Calculated properties

Task: estimate the DFT (LDA) result for SrS₃ (strontium trisulfide) (Aea2) (biaxially strained by +2.4% in the (001) plane).
Answer: conduction-band effective mass 0.65 mₑ

Task: estimate the hybrid DFT (HSE06) result for Br4 Cl2 Cs1 Li1 Te1 (C2).
Answer: conduction-band effective mass 1.51 mₑ

Task: estimate the DFT (PBEsol) result for Ga1 Lu1 O3 (C2/m).
Answer: conduction-band effective mass 0.33 mₑ

Q: What does DFT (PBEsol) give for At1 O4 Y3 (P4/mmm)?
A: The conduction-band effective mass is 0.84 mₑ.

Task: estimate the WC result for Br2 Ge1 I2 Rb2 (I4/mmm).
Answer: conduction-band effective mass 0.16 mₑ

Q: What does r²SCAN+D3(BJ) give for NaNCO (Cmcm) (at 8 GPa)?
A: The conduction-band effective mass is 1.19 mₑ.

Task: estimate the mBJ result for Bi2TeO6 (Aea2).
Answer: conduction-band effective mass 0.58 mₑ

Task: estimate the r²SCAN+D3(BJ) result for n-decane (C₁₀H₂₂).
Answer: conduction-band effective mass 2.61 mₑ

Task: estimate the DFT (LDA) result for H2 Hf1 Se2 (C2/m) (remark: doubtful).
Answer: conduction-band effective mass 0.44 mₑ

Q: What does DFT (r2SCAN) give for La2 Nb1 O8 Ta1 (P2) (+2.25% shear deformation between [100] and [010])?
A: The conduction-band effective mass is 2.45 mₑ.

Q: What does r²SCAN+D3(BJ) give for C16H4Cl4N4 (P-1) (at 0.5 GPa)?
A: The conduction-band effective mass is 2.72 mₑ.

Task: estimate the TASK result for Cl2 O2 Sn2 Zn1 (C2/m).
Answer: conduction-band effective mass 0.48 mₑ